CAM-B3LYP predicts that As substituting for O (site 2 of 3) in MgO in Ibam (1 in 24) (remark: doubtful) has a calculated largest energy gap near the Fermi level of 4.577 eV. As measured, undoped MgO (rocksalt, Fm-3m) has a band gap of 7.77 eV (300 K).
PET-OMat-S+D3(BJ) (machine-learned potential) gives a neutral Cl vacancy defect (site 1 of 2) in Cl6 K2 Sb1 Tl1 in R3, no. 146 (30-site supercell, all Δμ = 0 relative to the elemental phases) an E_form of 3.05 eV.